## amorphous InGaZnO4, O atom (bonded to 4 Zn; 2.98 Å from the defect) at an O vacancy holding two H (charge +2; as one H on metal and a hydroxyl; the missing O was bonded to 3 In and 1 Zn; nearest metals In at 2.0 Å, In at 2.3 Å, In at 2.4 Å, Zn at 2.4 Å and Zn at 3.0 Å)
r2SCAN meta-GGA results
remark: such values missed their lab check; a learned potential made the glass
NQCC C_Q for ¹⁷O: 3.55 MHz
EFG asymmetry parameter η: 0.18

## amorphous multicomponent oxide with In, Ga and Zn cations in a mole ratio of 4:1:1, O atom (bonded to 4 In; to 3 In and 1 Zn without the defect; 2.50 Å from the defect) at interstitial H (charge -1; as H on metal; nearest metals Zn at 1.7 Å, In at 2.3 Å, In at 2.4 Å, In at 2.5 Å and In at 3.0 Å)
HSE06 on r²SCAN geometries results
remark: such values missed their lab check; a learned potential made the glass; usually not the lowest form at this charge; includes a lasting rearrangement of the glass
NQCC C_Q for ¹⁷O: -1.63 MHz

## amorphous multicomponent oxide with In, Ga and Zn cations in a mole ratio of 4:2:3, O atom (bonded to 1 In, 1 Ga and 1 Zn; 3.32 Å from the defect) at an O vacancy holding one H (charge +1; as H on metal; the missing O was bonded to 1 In, 1 Ga and 1 Zn; nearest metals Ga at 1.8 Å, In at 2.1 Å, Zn at 2.4 Å, In at 3.2 Å and Zn at 3.3 Å)
HSE06 on r²SCAN geometries results
remark: such values missed their lab check; a learned potential made the glass
NQCC C_Q for ¹⁷O: 2.55 MHz